Crystal; Symmetry; System; Theory; Volume [Å^3/atom]
Ir2FeMo; P4/mmm, #123; -; r2SCAN meta-GGA; 13.5
V3Al; Cmcm; -; DFT (PBEsol); 13.4
Cu3Pt3Hf2; Pmmm, #47; at 3 GPa; PET-OMAD-S (machine-learned potential); 14.7
IrGe2; Fm-3m, #225; -; MACE-MPA-0 (machine-learned potential); 17.5